Simulation summary

1. initially bare monoclinic HfO2(-111), after replacing 6.9 O per nm² by S, 1.31 nm² cell: HSE06//r2SCAN+rVV10 (remark: a rebuilt layer, which a real surface needn't reach) vacuum potential energy step change from the unmodified surface, relative to the deep-slab potential 1.02 eV
2. β-Si$_{3}$N$_{4}$(0001) surface with NH$_{2}$ and NH densities of 6.0 and 6.0 per nm², after 1.3 HCl per nm² were adsorbed, surface unit cell of 1.50 nm²: RPBE//r2SCAN+rVV10 vacuum potential energy step change from the unmodified surface, relative to the deep-slab potential 1.69 eV